Simulation summary

Sc3AgIn2 [P4/mmm], neutral missing Sc atom (VSc) (12-fold site), 24-atom supercell
functional: r2SCAN
mean outward shift of the defect site's first shell of neighbours: -0.067 Å
largest shift of a host atom: 0.101 Å

Ga5AlAs4Sb2 [Pmm2], P on the Sb site (PSb) (next to 2 Al and 2 Ga), dopant: P, 12.5%
functional: PBEsol
theoretical widest gap near the Fermi level: 0.256 eV
theoretical gap between filled and empty levels: 0.256 eV

Ir2RhPt [P4/mmm]
functional: r2SCAN+SOC
density of states within about 0.4 eV of the Fermi level: 1.223 states/eV per atom

Co3Pt3Ni2 (010) surface [Immm], 9.3 Å thin film
functional: PBEsol
work function: 5.17 eV

TaSiTe [P4/nmm]
functional: rVV10
density of states within about 0.2 eV of the Fermi level: 0.437 states/eV per atom
shear modulus (Hill average): 30.08 GPa
Young's modulus (Hill average): 76.80 GPa
elastic constant C11: 178.6 GPa
elastic constant C12: 36.31 GPa
elastic constant C13: 23.84 GPa

Sc5In2AlN8 [P2/m]
functional: DD-PBE0
theoretical widest gap near the Fermi level: 2.098 eV
theoretical gap between filled and empty levels: 2.098 eV

SrPd2Bi2 [P-1], Mg substituting for Bi (5-fold site), 1 in 12
functional: HSE06
substitution energy: 0.41 eV

MnCO3 (001) surface [P2/c], 11.6 Å thin film
functional: vdW-DF-C09
remark: not the ground state; doubtful: it includes the strain energy of another functional's geometry
surface energy: 0.76 J/m²

CdZn3S4 [R3m]
functional: PBEsol
formation energy: -0.76 eV per atom

Y3NiAlS7 [P63], P on the S site (PS) (site 3 of 3), 1 out of 14
functional: HSE06
theoretical gap between filled and empty levels: 1.298 eV
net spin moment of the cell: 3 μB
largest spin moment on one atom: 1.380 μB

Y4ZnGa3 [Pmm2], neutral Zn-on-Y antisite (next to 6 Ga and 1 Zn), 32-atom cell
functional: r2SCAN+D3(BJ)-ATM
density of states within about 0.4 eV of the Fermi level: 0.766 states/eV per atom

Pb2HfTiO6 [Cm], neutral missing O atom (VO) (site 2 of 4), 30-atom supercell
functional: r2SCAN+rVV10
theoretical widest gap near the Fermi level: 1.426 eV
theoretical gap between filled and empty levels: 1.087 eV

Fe4Pt3Pd2 (100) surface [C2/m], 8.0 Å thin film
functional: r2SCAN
surface energy: 2.05 J/m²

Ti3MnPd4 (110) surface [P4/mmm], 8.7 Å thin film
functional: PBEsol
mean distance to the nearest neighbour: 2.516 Å
distance between the film's outermost nuclei: 6.765 Å
shortest distance between two atoms: 2.381 Å

Mg4ZnGa (110) surface [P4/mmm], 11.5 Å thin film
functional: r2SCAN
theoretical band gap: 0.00 eV

Sc5NiAg4, (110) slab, thickness t ≈ 9 Å (ordered-cell indices)
functional: PBEsol
lattice constant a: 4.632 Å
lattice constant b: 17.26 Å
mean distance to the nearest neighbour: 2.735 Å
height between the outermost atoms: 7.335 Å

MnCu2Al Heusler alloy
functional: LDA
density of states within about 0.2 eV of the Fermi level: 0.320 states/eV per atom
mean Fermi velocity: 7.780 10⁵ m/s
spin polarisation near the Fermi level: 0.27 %
largest spin moment on one atom: 3.651 μB
measured: ordered moment 4 μB (Heusler, for Mn)

LiFeCl4 (100) surface [I-4], 11.1 Å thin film
functional: SCAN+rVV10
electron affinity: 6.42 eV

MgSc5Ni4 [P4/mmm], (110) surface, 8.9 Å film
functional: HISS
work function: 3.40 eV

antiperovskite Ca3SnO [Pm-3m], S substituting for Sn, 1 in 7
functional: r2SCAN
substitution energy: 0.51 eV

NaLiScSbS4 [P2/m]
functional: PBEsol
volume: 19.8 Å³ per atom

BaSrCa2Te8 [P422]
functional: SCAN0
theoretical band gap: 1.74 eV

NbMo (001) surface [Fd-3m], 12.8 Å thin film
functional: HSE06
remark: doubtful: it includes the strain energy of another functional's geometry
surface energy: 3.37 J/m²

γ-MoC, Ga on the Mo site (GaMo), 1 out of 18
functional: r2SCAN
substitution energy: 4.28 eV